First-principles data

α-cristobalite SiO2(101) surface with 4.9 NH2/nm², band of the twist of NH2 bonded to Hf and Si (mixed with the wag of NH2 bonded to Hf and Si; the lower in wavenumber of 2 such; one mode per cell) at the reacting site after the step N-H* + HfCl4 → N-HfCl3* + HCl, cell covering 1.6 square nanometres
functional: DFT (PBEsol)
remark: not checked against measurements; one of several forms of this termination; the product may have lower forms; rough, from few k-points
infrared band strength per cell, summed over the two in-plane axes: 81 km/mol

β-Si3N4(0001) with 6.0 NH2/nm² and 6.0 NH/nm², band of the N-H stretch of hydrogen-bonded NH bonded to two Si (the lower in wavenumber of 2 such; one mode per cell) at the reacting site before the step N-H* + N-Hf(NH2)3* → (N)2Hf(NH2)2* + NH3 (earlier: HfCl4 binds at N-H and loses Cl as HCl, then NH3 replaces the grafted group's Cl with NH2, releasing HCl (three times)), cell covering 1.5 square nanometres
functional: r2SCAN+rVV10
remark: not checked against measurements
infrared band strength per cell for out-of-plane polarisation: 41 km/mol